1. Sc6Ni5Ru in Cmmm: r2SCAN electrons per atom (filled shells, Sc 3d) 1.9, band centre from the Fermi level (filled shells, Sc 3d) -2.23 eV, electrons per atom (filled shells, Ni 3d) 8.9, band centre from the Fermi level (filled shells, Ni 3d) -2.10 eV, electrons per atom (filled shells, Ru 4d) 7.6, band centre from the Fermi level (filled shells, Ru 4d) -2.29 eV
2. K2TlGdI6 in C2: r2SCAN+rVV10 electrons per atom (filled shells, K 3p) 6.0, band centre from the valence band top (filled shells, K 3p) -12.70 eV, electrons per atom (filled shells, Tl 6s) 2.0, band centre from the valence band top (filled shells, Tl 6s) -3.62 eV, electrons per atom (filled shells, Tl 6p) 1.0, electrons per atom (filled shells, Gd 5d) 1.8
3. Rb2AgCl3 in Pnma: r2SCAN+rVV10 electrons per atom (filled shells, Rb 4p) 6.0, band centre from the valence band top (filled shells, Rb 4p) -9.19 eV, electrons per atom (filled shells, Ag 4d) 9.9, band centre from the valence band top (filled shells, Ag 4d) -1.62 eV, electrons per atom (filled shells, Cl 3p) 5.7, band centre from the valence band top (filled shells, Cl 3p) -1.80 eV
4. Sc2NiAs2 in P63mc: r2SCAN electrons per atom (filled shells, Sc 3d) 1.9, band centre from the Fermi level (filled shells, Sc 3d) -3.08 eV, electrons per atom (filled shells, Ni 3d) 8.9, band centre from the Fermi level (filled shells, Ni 3d) -2.51 eV, electrons per atom (filled shells, As 4s) 1.6, band centre from the Fermi level (filled shells, As 4s) -11.94 eV